formula  case  functional  remark  result
I2 on α-cristobalite SiO2(101) with 4.9 single silanols per nm²  adsorbed without dissociation, 0.61/nm²  r2SCAN+rVV10  -  Bader net charge on the adsorbed molecule or its fragments 0.02 e; VL shift upon adsorption -0.04 eV
chlorotrimethylsilane on the clean Mo(110) surface  adsorbed without dissociation, 0.89/nm²  r2SCAN+rVV10  at best metastable, as a reacted form is lower in r2SCAN+rVV10  Bader net charge on the adsorbed molecule or its fragments -0.06 e; change in surface work function due to the adsorbate -1.17 eV